Computed values

formula; case; functional; d_Si-H (new bond, product) [Å]
dimer-reconstructed Si(100)-(2×1) surface with each dimer atom capped by one F; etch step (*Si)2(*SiF)SiF + H(g) → (*Si)2SiHF + *SiF• (H• breaking the Si-Si dimer bond), cell area 1.18 nm²; r²SCAN+rVV10; 1.48